Calculated properties

We ran LAK on B2 RuGa (Pm-3m) and found that its density of states within about 0.2 eV of the Fermi level is 0.903 states/eV per atom and its mean Fermi velocity is 4.757 10⁵ m/s. When SnSi4C5 (P3m1, trigonal) is calculated with GGA-PBE, the static dielectric constant is 11.2.